Calculated properties

monoclinic Li$_{2}$Mg$_{3}$Si$_{2}$ (space group P2/m) by r²SCAN -> density 1.86 g/cm^3, E$_{compound}$ − E$_{competing}$ phases 6 meV per atom, cohesive energy per atom 2.76 eV/atom
rhombohedral MgCN$_{2}$ (space group R-3m) by r2SCAN+rVV10 -> density 2.48 g/cm^3, E$_{compound}$ − E$_{competing}$ phases -324 meV per atom, cohesive energy per atom 5.57 eV/atom
orthorhombic Ba$_{4}$Ti$_{3}$O$_{10}$ (space group Fmm2) by r²SCAN -> density 5.95 g/cm^3, E$_{compound}$ − E$_{competing}$ phases 4 meV per atom, cohesive energy per atom 6.32 eV/atom
SrPt4As6 (space group C2/c) by r²SCAN -> density 10.04 g/cm^3, E$_{compound}$ − E$_{competing}$ phases -36 meV per atom, cohesive energy per atom 4.55 eV/atom